- tetragonal Li2 Sn5 in P4/mbm, #127, at the r2SCAN equilibrium geometry: r²SCAN + Boltzmann transport with a constant mean free path (remark: not checked against measurements) Δρ⊥/ρ0 (orbital, averaged over three axes, Bλ = 100 T·nm) 7.5 %, Δρ⊥/ρ0 (orbital, averaged over three axes, Bλ = 1000 T·nm) 110 %, longitudinal Lorentz-force magnetoresistance Δρ/ρ0 (three-axis mean, B × mean free path = 100 T nm) 3.7 %, longitudinal Lorentz-force magnetoresistance Δρ/ρ0 (three-axis mean, B × mean free path = 1000 T nm) 46 %
- short-circuited Hf/wz-ZnO/Hf heterostructure with all layers (0001)-oriented, 8 cation planes thick, hcp Hf strained to fit the film, single domain, planes counted from the interface that the polarization points away from: r²SCAN+rVV10 (remark: not checked against measurements; an interface reacted) average Bader charge of the cations in cation plane 7 0.91 e, average Bader charge of the cations in cation plane 8 0.31 e
- rutile TiO2 with 1 S for O in 16 formula units, stress-free, space group Fmm2, the ideal rutile cell's axes a ≤ b, single domain at 0 K and fixed strain: PBEsol (remark: the same calculation in r2SCAN+rVV10 missed its lab check; the rutile cell can't hold a distortion that may lower it; a very soft mode makes the permittivity uncertain along one axis; the cell is polar, so this may be a frozen ferroelectric's response; undoped rutile TiO2 comes out much too soft) mean static relative permittivity 415, static dielectric constant along a 363, b-axis static dielectric constant 363, static dielectric constant along c 520
- 2H-WS2, C substitutional on S adjacent to a W vacancy, 2H, lattice fixed at experiment, q = -2, C1: RPBE interatomic distance d_C–S from the defect C, averaged over 2 adjacent S atoms 1.804 angstrom
- hexagonal GaN, Pd substitutional on Ga, charge -1, spin 1, about Cs symmetry, nucleus: N with 3 Ga at 1.90 to 1.91 Å and 1 Pd at 2.14 Å, 2.14 Å from the atom with the most spin: PBEsol on HSE06 geometries a_iso(¹⁴N) 13.9 MHz, nitrogen-14 anisotropic hyperfine parameter (A∥ − a)/2 5.26 MHz, CQ(¹⁴N) 0.56 MHz, Voronoi spin population of the atom 0.239 electrons
- HfZrO4 in Pc, Al on Zr's site next to F on O's site, polar orthorhombic phase, Hf and Zr in alternate (001) planes, charge +1, spin 1/2, on the O site with 2 Hf and 1 Zr at a mean 2.11 Å, about C1 symmetry, nucleus: Hf with 7 O at 2.02 to 2.30 Å, 2.3 Å from the atom with the most spin: r²SCAN on HSE06 geometries (remark: a lower, rearranged state exists; the isotropic part lacks core polarization) A_iso(¹⁷⁷Hf) -9.05 MHz, ¹⁷⁷Hf dipolar HFC A_dip (A∥ = A_iso + 2A_dip) -0.22 MHz
- a-In-Ga-O (cation ratio In:Ga = 1:5), O atom (bonded to 3 Ga; to 2 Ga without the defect; 3.86 Å from the defect) at interstitial H (charge -1; as a hydroxyl; nearest metals Ga at 2.3 Å, Ga at 2.7 Å, Ga at 2.7 Å, Ga at 2.7 Å and In at 2.8 Å): r2SCAN (remark: not checked against measurements; a learned potential made the glass; metals trap two of the electrons, and in HSE06 such forms are almost never as stable as charge +1; includes a lasting rearrangement of the glass; without the cell's charged background, about 0.2 eV higher per unit of positive charge; with the core hole its sign may differ) initial-state O 1s core-level binding energy shift relative to the O average in the defect-free film 0.03 eV, defect-induced initial-state shift in the O 1s binding energy of the same atom 0.43 eV
- Si(110) surface with its remaining dangling bonds terminated by H, reaction NH3(g) → NH2* + H* (dissociative adsorption) at two top atoms that face each other across a trough (bare Si and bare Si), cell cross-section 1.25 nm² parallel to the surface: r²SCAN+rVV10 zero-point energy correction to the activation energy from the adsorbed state -0.15 eV, ZPE correction to the apparent activation barrier, measured from the separated reactants -0.04 eV, zero-point energy correction to the adsorption energy before reaction 0.11 eV, zero-point energy correction to the reaction energy from the separated reactants to the product -0.02 eV
- Ge-doped AlP (F-43m, 6.25% of P sites substituted, 1.5×10²¹ cm⁻³), regularly spaced neutral dopants, constrained to the pristine r2SCAN cell, no SO coupling: r2SCAN (remark: not checked against measurements; its carriers are neither clearly free nor bound) E(lowest split CBM level, doped) − E_CBM(undoped) 0.034 eV, spectral weight of the lowest level of the split conduction band edge 33 %, doping-induced shift of the second-lowest level of the split conduction band edge 0.095 eV, Bloch spectral weight of the next-to-lowest level of the split CB edge 66 %
- cubic Ru1 Ti1 in Pm-3m, #221, Li diffusion via vacancies, on the Ru sublattice, in a pair with one Ru vacancy: optB86b-vdW on r²SCAN geometries (remark: not checked against measurements) impurity–vacancy binding energy (positive if attractive) 0.03 eV
- α-cristobalite SiO2(101) with 4.9 single silanols per nm², band of the bend of OH bonded to La (one mode per cell) at the reacting site before the step La-O-H* + Hf(NMe2)4 → La-O-Hf(NMe2)3* + HNMe2 (earlier: LaCp3 binds at O-H and loses Cp as CpH, then H2O replaces the grafted group's Cp with OH, releasing CpH (twice)), 1.6 nm² cell: r²SCAN+rVV10 (remark: such values missed their lab check in r2SCAN+rVV10; other bonds also changed, which the equation doesn't show; less sure, as it couples to atoms that were held) ω_harm 422 cm^-1, harmonic frequency of the deuterated isotopologue (D replacing H) 309 cm^-1
- zinc-blende BN, Ar interstitial defect, in the energetically most favorable arrangement on its migration route: r2SCAN (remark: a rival form or path lies close; not checked against measurements) lowest eigenvalue of the elastic dipole tensor in charge state 0 (positive for lattice expansion) 20.0 eV, middle principal value of the elastic dipole tensor Pij at q = 0 (positive = expands the crystal) 20.0 eV, largest eigenvalue of the defect force-dipole tensor at charge 0 (positive when the defect expands the lattice) 105.2 eV